Computed values

Task: estimate the optB88-vdW result for a slab cut parallel to the (001) plane of sodium metathioantimonite (about 11 Å thick, with Ag for the outermost Na).
Answer: electron affinity 4.93 eV

Q: What does r²SCAN+rVV10 give for RhSbO4(010) [P21/c, No. 14] (4.6 Å film)?
A: The electron affinity is 6.35 eV.

Q: What does hybrid DFT (HSE06) give for the (100) surface of LuCuO3 [Pnma] (9.1 Å film)?
A: The electron affinity is 5.20 eV.

Task: estimate the DFT-PBEsol result for the (101) surface of InTe [I4/mcm] (8.1 Å film).
Answer: electron affinity 4.07 eV